Calculated properties

We ran DFT (PBE) on AlBNP (P3m1) (+1% isotropic strain within the (0001) plane) and found that its strain component in the direction normal to (0001) is -0.284 %.